Computed values

[RPBE//rev-vdW-DF2] CHCHCCHCHC(a) → CHCCHCHC(a) + CH(a) on the cobalt (0001) surface: forward barrier E_a,fwd, referenced to the adsorbed reactant = 0.92 eV
[r2SCAN-D4//rev-vdW-DF2] solid Cu2(C10H19N2)2 (C10H19N2 has SMILES CC(C)(C)N=C1CCC(C)(C)[N-]1), molecular solid, space group: P21/c, formula units per primitive cell: 2 (remark: the same calculation in rev-vdW-DF2 missed its lab check on differences between like compounds; melting and decomposition are ignored; this method overstates metal-organics' vapor pressures, on average over tenfold; a very soft mode may overstate the entropy and pressure): decadic logarithm of the saturation pressure p_sat in Pa at 25 °C = -6.9, decadic logarithm of the saturation pressure p_sat in Pa at 200 °C = 2.1, decadic logarithm of the saturation pressure p_sat in Pa at 250 °C = 3.6, decadic logarithm of the saturation pressure p_sat in Pa at 300 °C = 4.7, temperature at which the vapour pressure of the solid reaches 1 Torr = 473 K
[PBEsol on r2SCAN+rVV10 geometries] isolated slab with 6 metal-atom layers built from bulk P21/c Hf0.5Zr0.5O2 in the (010) orientation, alternating Hf and Zr planes, 2 NH3 adsorbed per 27 Å² cell on each surface (remark: not checked against measurements; sensitive to the arrangement of H): magnitude of the vacuum potential step across the slab = 0.06 eV
[r2SCAN+rVV10 on rev-vdW-DF2 geometries] TiO2 (anatase, (101) surface, no adsorbates), ordered monolayer of the thiol C12H23F3S (R-SH → RS* + H*, R = 12,12,12-trifluorododecyl, H* on a surface anion) (remark: not checked against measurements; a small difference, which magnifies errors; at one density or more, protons moved, so the layer isn't quite the equation's product): differential reaction energy per molecule from 2.58 to 3.45 molecules/nm² (negative = favorable) = -1.3 eV, differential reaction energy per molecule from 3.45 to 3.88 molecules/nm² (negative = favorable) = -2.0 eV